Computed values

At the DFT (r2SCAN) level, a neutral Si-on-Ge antisite defect (SiGe) in GeSi₅ (P2/c) (periodic cell with 48 atoms) shows an average outward displacement of the defect's nearest neighbors of -0.033 Å and a greatest distance moved by any host atom of 0.035 Å. At the DFT (r2SCAN) level, a neutral Zn vacancy (VZn) in magnesium cadmium zinc oxide Mg₂CdZn₂O₅ (C2) (periodic cell with 30 atoms) shows an average outward displacement of the defect's nearest neighbors of 0.259 Å and a greatest distance moved by any host atom of 0.279 Å. According to DFT (r2SCAN), a neutral Ca-on-In antisite defect (CaIn) (site 1 of 2) in calcium indium lead bromide CaIn₂PbBr₆ (R3) (periodic cell with 30 atoms) has an average outward displacement of the defect's nearest neighbors of -0.362 Å and a greatest distance moved by any host atom of 0.958 Å. According to DFT (r2SCAN), a neutral Cu-on-Mn antisite defect (CuMn) in copper manganese telluride CuMnTe₂ (P4̄m2) (periodic cell with 32 atoms) has an average outward displacement of the defect's nearest neighbors of -0.107 Å and a greatest distance moved by any host atom of 0.108 Å. According to DFT (r2SCAN), a neutral Y vacancy (VY) (11-fold site) in intermetallic Y₆GaBi₂ (P6̄2m) (periodic cell with 27 atoms) has an average outward displacement of the defect's nearest neighbors of -0.024 Å and a greatest distance moved by any host atom of 0.269 Å. According to DFT (r2SCAN), a neutral vanadium-on-Ni antisite defect (site 1 of 3) in intermetallic VNi₇ (P6̄m2) (periodic cell with 24 atoms) has an average outward displacement of the defect's nearest neighbors of 0.002 Å and a greatest distance moved by any host atom of 0.011 Å. According to r2SCAN+D3(BJ), a neutral Ge vacancy (VGe) in LaGeI (P3̄m1) (periodic cell with 24 atoms) has an average outward displacement of the defect's nearest neighbors of -0.166 Å and a greatest distance moved by any host atom of 0.167 Å. According to r2SCAN+D3(BJ), a neutral Br vacancy (VBr) (site 2 of 3) in ZrBr₂Cl (Amm2) (periodic cell with 32 atoms) has an average outward displacement of the defect's nearest neighbors of 0.257 Å and a greatest distance moved by any host atom of 0.259 Å. According to DFT (r2SCAN), a neutral Si-on-Ge antisite defect (SiGe) in TaWGe₂Si₂ (P4/mmm) (periodic cell with 24 atoms) has an average outward displacement of the defect's nearest neighbors of -0.021 Å and a greatest distance moved by any host atom of 0.027 Å. According to DFT-PBEsol, a neutral Si vacancy in β-cristobalite SiO2 (I-42d) (24-atom cell) has an average outward displacement of the defect's nearest neighbors of -0.086 Å and a greatest distance moved by any host atom of 0.297 Å. At the DFT (r2SCAN) level, a neutral Mg vacancy (VMg) in intermetallic Mg₂PdZn₅ (I4/mmm) (periodic cell with 32 atoms) shows an average outward displacement of the defect's nearest neighbors of -0.090 Å and a greatest distance moved by any host atom of 0.202 Å. According to DFT (r2SCAN), a neutral Ag vacancy (VAg) in calcium silver germanide CaAg₂Ge₂ (I4/mmm) (periodic cell with 25 atoms) has an average outward displacement of the defect's nearest neighbors of -0.102 Å and a greatest distance moved by any host atom of 0.105 Å. According to DFT (r2SCAN), a neutral Ge vacancy (VGe) (site 1 of 2) in MgZnGe₃O₈ (Cm) (periodic cell with 26 atoms) has an average outward displacement of the defect's nearest neighbors of 0.163 Å and a greatest distance moved by any host atom of 0.318 Å. According to DFT (r2SCAN), a neutral Pd vacancy (VPd) (site 3 of 3) in intermetallic Pd₅Sn (Cmmm) (periodic cell with 36 atoms) has an average outward displacement of the defect's nearest neighbors of -0.041 Å and a greatest distance moved by any host atom of 0.177 Å. At the DFT (r2SCAN) level, a neutral Sb vacancy (VSb) in cesium lithium antimonide CsLi₂Sb (Pmmn) (periodic cell with 32 atoms) shows an average outward displacement of the defect's nearest neighbors of 0.009 Å and a greatest distance moved by any host atom of 0.260 Å. At the r2SCAN+D3(BJ) level, a neutral S vacancy (VS) (site 4 of 5) in Hf₂TaS₅Te (P3m1) (periodic cell with 36 atoms) shows an average outward displacement of the defect's nearest neighbors of -0.001 Å and a greatest distance moved by any host atom of 0.028 Å. According to DFT (r2SCAN), a neutral Sr vacancy (VSr) in strontium yttrium telluride SrY₂Te₄ (P2/m) (periodic cell with 28 atoms) has an average outward displacement of the defect's nearest neighbors of -0.003 Å and a greatest distance moved by any host atom of 0.142 Å. According to DFT (r2SCAN), a neutral Rh vacancy in ScRhIn5 (P4/mmm) (28-atom cell) has an average outward displacement of the defect's nearest neighbors of -0.066 Å and a greatest distance moved by any host atom of 0.067 Å. At the DFT (r2SCAN) level, a neutral Rh-on-Mn antisite defect (RhMn) in intermetallic MnRh₅Cu₂ (I4/mmm) (periodic cell with 32 atoms) shows an average outward displacement of the defect's nearest neighbors of 0.000 Å and a greatest distance moved by any host atom of 0.014 Å. According to DFT (r2SCAN), a neutral Cd vacancy (VCd) in cadmium mercury oxide Cd₂HgO₃ (Cm) (periodic cell with 30 atoms) has an average outward displacement of the defect's nearest neighbors of 0.590 Å and a greatest distance moved by any host atom of 1.130 Å. According to DFT (r2SCAN), a neutral N vacancy (VN) in magnesium indium nitride Mg₆In₂N (P4/mmm) (periodic cell with 36 atoms) has an average outward displacement of the defect's nearest neighbors of 0.078 Å and a greatest distance moved by any host atom of 0.103 Å. According to DFT (r2SCAN), a neutral Ga vacancy (VGa) in intermetallic LaScGa₂ (Fm3̄m) (periodic cell with 32 atoms) has an average outward displacement of the defect's nearest neighbors of -0.025 Å and a greatest distance moved by any host atom of 0.088 Å. At the DFT (r2SCAN) level, a neutral Co vacancy (VCo) in copper cobaltite (Fd3̄m) (periodic cell with 28 atoms) shows an average outward displacement of the defect's nearest neighbors of 0.177 Å and a greatest distance moved by any host atom of 0.234 Å. At the DFT (r2SCAN) level, a neutral Sc-on-Se antisite defect (ScSe) (5-fold site) in magnesium yttrium scandium selenide MgY₃Sc₃Se₈ (R3̄m) (periodic cell with 30 atoms) shows an average outward displacement of the defect's nearest neighbors of -0.137 Å and a greatest distance moved by any host atom of 0.394 Å.